When gaseous TaI is calculated with PBE0-D3(BJ) (remark: spin-orbit coupling is treated only roughly; a ground state's spin is unsure), the Ta-I distance (centre to ligand) is 2.608 Å, the intrinsic atomic orbital charge on the central Ta is 0.25 e and the Bader charge on the central Ta is 0.49 e.